First-principles data

r2SCAN meta-GGA gives V_O defect in the interface region of a-La2O3 on a-HfO2 (1.2 Å deep in the a-HfO2 layer measured from interface 2, bonded to 3 Hf and 1 La) (remark: one site in one model; the glass itself may hold the carrier; a lower structure may be missing; the same calculation in HSE06 missed its lab check) a transition level above valence band of amorphous La2O3 (+2/0) of 3.29 eV.
HSE06 hybrid DFT predicts that interstitial H near the interface of amorphous La2O3 on amorphous SiO2 (5.5 Å into the amorphous La2O3 from interface 1, bonded to 1 La + 1 O at charge +2, bonded to 4 La at charge -1) (remark: one site in one model; a metastable level; the H stays a proton, with its electrons on the stack's own atoms; not converged with the cell's size; its depth differs with its charge; this method missed its lab check) has a transition level above valence band of amorphous La2O3 (0/-1) of 2.15 eV, a transition level below conduction band of amorphous La2O3 (0/-1) of 2.57 eV, a transition level above valence band of amorphous SiO2 (0/-1) of 4.30 eV and a transition level below conduction band of amorphous SiO2 (0/-1) of 3.17 eV.